DFT results

According to PBE, a neutral Fe vacancy in L12 Fe3Ge (32-atom simulation cell) has a density of states within about 0.4 eV of the Fermi level of 0.768 states/eV per atom, a spin polarisation near the Fermi level of -41.37 %, a net spin moment of the cell of 49.29 μB and a largest spin moment on one atom of 2.266 μB. According to vdW-DF-cx, monoclinic ordered Hf0.8Ti0.2C [C2/m, monoclinic] has a density of states within about 0.4 eV of the Fermi level of 0.154 states/eV per atom. At the PBEsol level, As incorporated on the Ge sublattice in monoclinic ordered TaWGe0.5Si3.5 [Cm, monoclinic] (substitution level 1/4) shows a density of states within about 0.4 eV of the Fermi level of 0.237 states/eV per atom. According to vdW-DF2, Pb incorporated on the Sn sublattice in hexagonal Mn3Sn [P63/mmc, hexagonal] (substitution level 1/6) has a density of states within about 0.4 eV of the Fermi level of 1.032 states/eV per atom, a spin polarisation near the Fermi level of 22.83 %, a net spin moment of the cell of 30.13 μB and a largest spin moment on one atom of 1.757 μB.